Computed values

PBEsol gives K2HgSiSe4 (No. 121) a harmonic average of the effective mass of holes over crystal directions of 1.024 m_0, a Hill shear modulus of 11.23 GPa, a Young's modulus (Voigt–Reuss–Hill average) of 29.10 GPa, a C11 of 39.29 GPa and a C12 of 14.38 GPa.

HSEsol gives Mg7S5Se2 (R-3m) (-2.4% biaxial strain in the (0001) plane) a calculated band gap of 2.68 eV.